At the DFT-r2SCAN level, the Mo_{Zn} defect in zinc blende ZnSe (space group #216) (remark: this charge state isn't settled) shows a dNN(Mo–Se) at q = +2 of 2.46 Å, an off-centre displacement of the Mo atom at charge +2 of 0.07 Å, a dNN(Mo–Se) at q = +1 of 2.50 Å and an off-centre displacement of the Mo atom at charge +1 of 0.11 Å.